First-principles data

Within B2GP-PLYP-D3(BJ)//ωB97X-D3(BJ), the gas-phase ion-pair formation e⁻ + AlMe2(CH2tBu) → AlMe(CH2tBu)⁺ + CH3⁻ + e⁻ (remark: not checked against measurements) is found to have a thermochemical threshold energy at 0 K of 9.22 eV.
An ordered monolayer of the carboxylic acid C11H5F17O2 (R-COOH → RCOO* + ½ H2, R = 1H,1H,2H,2H-perfluorodecyl) on adsorbate-free Mo(110) surface (packing density 3.58 molecules/nm², 1 per supercell) was studied in rev-vdW-DF2 (remark: not checked against measurements), where its work function of the uncoated surface equals 4.86 eV.
Within LAK on r2SCAN geometries, an O atom (bonded to 1 In and 2 Ga; 2.91 Å from the defect) at an O vacancy holding two H (charge +2; as one H on metal and a hydroxyl; the missing O was bonded to 4 Ga; nearest metals Ga at 1.8 Å, Ga at 2.0 Å, Ga at 2.2 Å, Ga at 2.2 Å and Ga at 3.3 Å) in amorphous In-Ga oxide (In:Ga = 1:2) (remark: such values missed their lab check; a learned potential made the glass) is found to have a quadrupole coupling C_Q of ¹⁷O of 5.09 MHz.
Within scalar-relativistic r2SCAN, an isolated pair of neutral Ta and W atoms (lowest electronic state found, head-on collision, by centre-of-mass energy) (remark: not checked against measurements; lacks spin-orbit coupling, which matters here) is found to have a distance of closest approach (at 1 eV) of 1.718 Å, a distance of closest approach (at 3 eV) of 1.667 Å, a distance of closest approach (at 10 eV) of 1.552 Å, a distance of closest approach (at 30 eV) of 1.395 Å and a distance of closest approach (at 100 eV) of 1.181 Å.
the reaction SiIN(CH3)2* → N(CH3)2* + SiI* on Si-terminated tetragonal MoSi2(112) was studied in optB88-vdW//rev-vdW-DF2 (remark: not checked against measurements; the surface itself rearranges), where its reaction energy (each species adsorbed separately) equals 0.05 eV.
Within LAK on r2SCAN geometries, a Ga atom (bonded to 4 O at 1.86 to 1.93 Å) in low-density non-crystalline InGaZnO4 (mass density 5.24 g/cm³) (no defects, quench #5) (remark: such values missed their lab check; a learned potential made the glass) is found to have a quadrupole coupling C_Q of ⁷¹Ga of 22.5 MHz.
the N_O defect in a-In-Ga-Zn-O with a cation ratio of In:Ga:Zn = 1:4:1 (for E_F at the conduction band minimum and ½N2 and ½O2 reservoirs, at the oxygen site formerly bound to gallium at 1.80, 1.81 and 2.03 Å) was studied in DD-PBE0 (remark: a learned potential made the glass; not checked against measurements, and a related check on crystals missed; a single hole may be bound too weakly; one site in one model), where its formation energy (charge 0) equals 4.72 eV.
Within RPBE on r2SCAN geometries, Zr diffusing by the vacancy mechanism in nickel monoaluminide in Pm-3m, cubic (occupying the Al lattice site, associated with a missing Al atom) (remark: not checked against measurements) is found to have a solute-vacancy binding energy (positive if they attract) of 0.48 eV.